Mn7Pd9 (space group I4/mmm) by DFT-PBEsol => cell volume per atom 14 A^3/atom
Sc6TaZr (space group Pmm2) by DFT-PBEsol => theoretical band gap 0.0 eV